DFT results

rMS-RPBEl gives Pt1 S5 Sn3 Te3 (No. 8) a density of states within about 0.4 eV of the Fermi level of 0.189 states/eV per atom.